* IrSn3BO3 (R3): hybrid DFT (HSE06) calculated direct band gap 2.08 eV